Computed values

r²SCAN gives La₂SnGe (P2₁/m, monoclinic) an interband ε2 (0.5 eV) of 22, an interband ε2 (0.75 eV) of 18, an interband ε2 (1 eV) of 17, an interband ε2 (1.25 eV) of 16, an interband ε2 (1.5 eV) of 15 and an interband ε2 (2 eV) of 15.